First-principles data

With r²SCAN, we obtain for CaMgPO4F (space group C2/c) (+3.38% shear strain between [100] and [010]) an E(ε) − E(0) of 1.801 meV per atom and a stress in shear of 1.613 GPa.

With MACE-MPA-0 (machine-learned potential), we obtain for tetragonal MoIr<sub>2</sub>Al (space group P4/mmm) a lowest optical phonon frequency at Γ (imaginary shown as negative) of 99.24 cm^-1.

Calculations on BaCaAg2Sn2 (space group Imm2) (-0.75% biaxial strain in the (100) plane) with r2SCAN+SOC yield a volume of 27 Å3/atom.

With HSE12s, we obtain for LaAg2GaS4 (space group I-4) a bulk elastic modulus of 52 GPa.